{"compound": "Li2Gd2Sb2Se9", "space_group": "Pbam", "method": "r2SCAN+rVV10", "E_f [eV/atom]": -1.09}
{"compound": "PtGaO4", "space_group": "I41md", "method": "DFT (r2SCAN)", "E_f [eV/atom]": -1.15}
{"compound": "Ti3Cu4", "space_group": "I4/mmm", "system": "(107) surface", "method": "DFT (r2SCAN)", "surface energy [J/m²]": 2.15}
{"compound": "Y4Te3S2", "space_group": "C2/m", "method": "DFT (r2SCAN)", "bulk modulus [GPa]": 48}
{"compound": "MgZr(BO3)2", "space_group": "R-3, #148", "system": "(01-12) slab", "method": "DFT (r2SCAN)", "E_ad (intact H2, r2SCAN) [eV]": -0.09}
{"compound": "Y4Ni2C5", "space_group": "Pmm2, #25", "method": "DFT (r2SCAN)", "ρ [g/cm^3]": 5.67, "formation energy ΔE_cp relative to the most competing phases [meV per atom]": -1, "cohesive energy of the solid [eV/atom]": 6.28, "D(E_F) [per eV per atom]": 0.24}
{"compound": "BaRu2Ga2B", "space_group": "P4/mmm, #123", "method": "DFT (r2SCAN)", "shear modulus μ [GPa]": 72, "Young modulus [GPa]": 171}
{"compound": "Ag8Mg3Ga4WF28", "space_group": "Pm", "method": "hybrid DFT (HSE06)", "calculated E_g [eV]": 1.03}